WC predicts that ordered Zr<sub>0.5</sub>Ti<sub>0.5</sub>N in P4/mmm, No. 123 has a near-Fermi-level density of states (DOS, window half-width ≈ 0.2 eV) of 0.402 states/eV per atom and a Fermi velocity averaged over the Fermi surface of 7.559 10⁵ m/s.

PBE+D3 gives a film with its surfaces parallel to the (001) planes of RbF (about 11 Å thick, with Ag for the outermost Rb) an electron affinity χ of 4.54 eV.

PET-OMat-S (machine-learned potential) predicts that the (010) surface of Nb5VN3 in Cm (18.2 Å film) has a surface energy γ of 2.40 J/m^2.

PBE+D3 gives the (111) surface of Cu2O in Pn-3m (4.9 Å film) (remark: doubtful: it includes the strain energy of another functional's geometry) a surface energy γ of 1.07 J/m^2.

PET-MAD-S 1.6 (machine-learned potential) gives a (001)-oriented surface of CdSe<sub>2</sub>O<sub>5</sub> in C2/c, No. 15 (7.8 Å film) a surface energy γ of 0.28 J/m^2.

PET-MAD-S 1.6 (machine-learned potential) predicts that HfTiH4 in R-3m has a bulk modulus B of 127 GPa.

optB86b-vdW predicts that a (100)-oriented surface of ThCr2Si2-type BaZn<sub>2</sub>P<sub>2</sub> (7.9 Å film) has a calculated E<sub>g</sub>^dir of 0.374 eV.

PBE+D3(BJ) gives a two-dimensional structure of CdGeCl<sub>6</sub> in R3, No. 146 (2 layers) a mean nearest-neighbour distance of 2.369 Å, a thickness d from the bottommost to the topmost atom of 8.572 Å and a mean spacing of neighbouring layers of 5.814 Å.

DFT (PBE) gives ZnSiH<sub>6</sub> in Imma, No. 74 a calculated largest E<sub>g</sub> near the Fermi energy of 1.345 eV and a calculated HOMO-LUMO energy gap ΔE<sub>HL</sub> of 1.345 eV.

DFT (PBEsol) predicts that W3GeSi5 in C2 has a minimum atomic pair distance r<sub>min</sub> of 2.548 Å.

HSE06 hybrid DFT gives the (100) surface of InGa2Sb3 in Imm2 (6.6 Å film) (remark: doubtful: the step to a band edge, which was taken from another method's bands, may not hold here) a valence band maximum below the vacuum level of 4.92 eV.

DFT (PBE) gives a (110)-oriented surface of NaS<sub>2</sub> in I-42d, No. 122 (3.4 Å film) a valence band maximum below the vacuum level of 5.25 eV.

PBEsol+D3(BJ) predicts that a (110)-oriented surface of chalcopyrite AgAlS<sub>2</sub> (4.0 Å film) has an electron affinity χ of 3.67 eV.

PET-MAD-S 1.6 (machine-learned potential) predicts that the (100) surface of MgCd2S3 in Pmn21 (8.2 Å film) has a surface energy γ of 0.52 J/m^2.

r2SCAN meta-GGA predicts that Co<sub>2</sub>AgCu<sub>4</sub> in C2/m, No. 12 has a net spin moment of 0.54 μ_B/atom.

DFT (PBEsol) predicts that a two-dimensional structure of Zr<sub>3</sub>PtSe<sub>8</sub> has a heat of formation of -1.00 eV per atom.

DFT-LDA gives Ti<sub>3</sub>CN<sub>2</sub> in P2<sub>1</sub>/m, No. 11 a near-Fermi-level density of states (DOS, window half-width ≈ 0.4 eV) of 0.347 states/eV per atom.

HSE06@PBE gives a (110)-oriented surface of BeTe in F-43m, No. 216 (5.9 Å film) a calculated E<sub>g</sub>^dir of 2.622 eV. When bulk BeTe (zinc blende, F-43m) is measured, the smallest direct gap is 4.1 eV (300 K, optical reflection).

DFT (PBEsol) predicts that a neutral Hf-on-Zr antisite in Sr2HfZrO6 in Pmna (40-atom cell) has a calculated largest E<sub>g</sub> near the Fermi energy of 3.791 eV and a calculated HOMO-LUMO energy gap ΔE<sub>HL</sub> of 3.791 eV.

DFT (PBE) predicts that the point defect Te<sub>Cl</sub> (next to 3 Hf and 3 N) in a sheet of HfZrN<sub>2</sub>Cl<sub>2</sub> (1 in 8) has a total spin magnetic moment of the cell of 1 Bohr magnetons and a maximum site-projected spin moment of 0.740 Bohr magnetons.

DFT (PBEsol) predicts that Cs<sub>2</sub>H<sub>4</sub>AsPO<sub>8</sub> in Pm, No. 6 (remark: doubtful: the cell and its end members may not have kept one structure) has an energy relative to the composition-weighted average of CsH<sub>2</sub>PO<sub>4</sub> and CsH<sub>2</sub>AsO<sub>4</sub> in their P21/m forms of 2.352 meV/atom.

r2SCAN meta-GGA predicts that a (001)-oriented surface of rock-salt CsBr in Fm-3m, No. 225 (10.8 Å film) has a valence band maximum below the vacuum level of 5.92 eV. Experiment gives CsBr (Pm-3m) an ionisation energy of 7.29 eV (photoelectric threshold).

DFT (PBEsol) gives a (100)-oriented surface of Mg<sub>3</sub>H<sub>2</sub>Cl<sub>4</sub> in I4/mmm, No. 139 (14.6 Å film) a valence band maximum below the vacuum level of 7.34 eV.

PBE+D3 predicts that a sheet of BiSbTe3 in R3m (2 layers) (remark: doubtful) has a valence band maximum below the vacuum level of 4.70 eV.

rev-vdW-DF2 predicts that a two-dimensional structure of C in R-3m, No. 166 (1 layer) has an energy of cleavage of 0.32 J/m^2.

DFT (PBE) predicts that the (11-20) surface of GeSi5 in P3m1 (7.8 Å film, hydrogen-capped) has a valence band maximum below the vacuum level of 4.71 eV.

DFT (PBEsol) predicts that a (110)-oriented surface of ThCoGa<sub>4</sub> in Cmcm, No. 63 (8.0 Å film) has a near-Fermi-level density of states (DOS, window half-width ≈ 0.2 eV) of 0.618 states/eV per atom.

PET-OMat-S (machine-learned potential) gives AgGaSeTe in P3m1, No. 156 a heat of formation of -0.15 eV per atom.

DFT (PBE) gives the point defect v<sub>Zn</sub><sup>0</sup> in LiZn in P4/mmm, No. 123 (32-atom cell) a near-Fermi-level density of states (DOS, window half-width ≈ 0.4 eV) of 0.298 states/eV per atom.

r2SCAN meta-GGA gives a (010)-oriented surface of hydrophilite (CaCl<sub>2</sub>) (9.6 Å film) an electron affinity χ of 2.18 eV.

DFT (PBE) gives FePt<sub>2</sub>Ni in Pmmm, No. 47 (remark: doubtful: it includes the strain energy of another functional's geometry) a heat of formation of -0.18 eV per atom.

MACE-MPA-0 (machine-learned potential) predicts that a (010)-oriented surface of TaNb<sub>2</sub>N<sub>3</sub> in Amm2, No. 38 (4.4 Å film) has a surface energy γ of 2.57 J/m^2.